DFT results

r²SCAN run on hexagonal Sc₂MgZnGa₂ (P6̄m2) finished: unscreened free-carrier plasma energy ħω_p = 3.59 eV, minimum unscreened ħω_p over polarizations = 2.95 eV, energy of the lowest plasmon mode = 13.76 eV, negative of the ratio of the real to the imaginary part of the permittivity at 633 nm = 0.00, solar absorptance of an opaque sample = 46 %, light transmittance τ_v of a 10 nm layer = 32 %
r²SCAN run on orthorhombic NbFeNiRh (Pmmm) finished: unscreened free-carrier plasma energy ħω_p = 4.11 eV, minimum unscreened ħω_p over polarizations = 4.06 eV, energy of the lowest plasmon mode = 9.44 eV, solar absorptance of an opaque sample = 38 %, light transmittance τ_v of a 10 nm layer = 9 %, energy width ΔE of the hyperbolic window = 0.00 eV
r²SCAN run on tetragonal Zr₂Fe₂Rh₂GaAl (P4̄m2) finished: unscreened free-carrier plasma energy ħω_p = 2.92 eV, minimum unscreened ħω_p over polarizations = 2.76 eV, energy of the lowest plasmon mode = 15.68 eV, solar absorptance of an opaque sample = 49 %, light transmittance τ_v of a 10 nm layer = 27 %, energy width ΔE of the hyperbolic window = 0.00 eV
r²SCAN run on tetragonal V₂Ir₂Pd (P4/mbm) finished: unscreened free-carrier plasma energy ħω_p = 3.64 eV, minimum unscreened ħω_p over polarizations = 2.98 eV, energy of the lowest plasmon mode = 11.77 eV, solar absorptance of an opaque sample = 39 %, light transmittance τ_v of a 10 nm layer = 13 %, energy width ΔE of the hyperbolic window = 0.00 eV
r²SCAN run on orthorhombic RhGa₃ (Cmcm) finished: unscreened free-carrier plasma energy ħω_p = 4.40 eV, minimum unscreened ħω_p over polarizations = 3.69 eV, energy of the lowest plasmon mode = 15.41 eV, solar absorptance of an opaque sample = 45 %, light transmittance τ_v of a 10 nm layer = 21 %, energy width ΔE of the hyperbolic window = 0.00 eV
r²SCAN run on orthorhombic Sr₂Ag₂Al (Fdd2) finished: unscreened free-carrier plasma energy ħω_p = 3.12 eV, minimum unscreened ħω_p over polarizations = 2.23 eV, energy of the lowest plasmon mode = 8.85 eV, negative of the ratio of the real to the imaginary part of the permittivity at 633 nm = 0.95, solar absorptance of an opaque sample = 32 %, light transmittance τ_v of a 10 nm layer = 38 %
r²SCAN run on cubic HfIrCu₄ (F4̄3m) finished: unscreened free-carrier plasma energy ħω_p = 3.46 eV, energy of the lowest plasmon mode = 16.09 eV, solar absorptance of an opaque sample = 43 %, light transmittance τ_v of a 10 nm layer = 23 %, average interband dielectric loss factor ε″ over the 800–2500 nm band = 40
r²SCAN run on monoclinic Pd₂Pt₄Ag (C2/m) finished: unscreened free-carrier plasma energy ħω_p = 4.04 eV, minimum unscreened ħω_p over polarizations = 3.59 eV, negative of the ratio of the real to the imaginary part of the permittivity at 633 nm = 0.99, solar absorptance of an opaque sample = 23 %, light transmittance τ_v of a 10 nm layer = 20 %, energy width ΔE of the hyperbolic window = 0.00 eV